Ge, vanadium in an interstitial position, at the measured lattice, charge +1, spin 2, about Td symmetry, nucleus: Ge with 4 Ge at 2.43 to 2.45 Å, 5.01 Å from the atom with the most spin, mean of 4 alike by DD-PBE0 on HSE06 geometries (remark: a mean over unlike nuclei or directions; the isotropic part lacks core polarization) -> isotropic component of the germanium-73 hyperfine tensor -4.05 MHz, anisotropic ⁷³Ge hyperfine coupling constant b (A∥ = a + 2b) -0.04 MHz